Compound, Case, Theory, Remark, Harmonic wavenumber of the guest with the glass held still (highest mode) [cm-1], Harmonic wavenumber of the guest with the glass held still (2nd highest mode) [cm-1], Harmonic wavenumber of the guest with the glass held still (3rd highest mode) [cm-1], Harmonic wavenumber of the guest with the glass held still (4th highest mode) [cm-1], Harmonic wavenumber of the guest with the glass held still (5th highest mode) [cm-1]
amorphous As2Se3, "one triplet O2 molecule, at one cell's bottleneck, centred 2.51 Å from the nearest atom of the undisturbed glass, closest contact O to As 2.64 Å, at the transition state", r2SCAN+rVV10, a learned potential made the glass; the search can miss sites where the gas takes an electron or reacts; what the saddle joins is unconfirmed; the barrier is only a lower bound for its path, 1460, 190, 160, 130, 130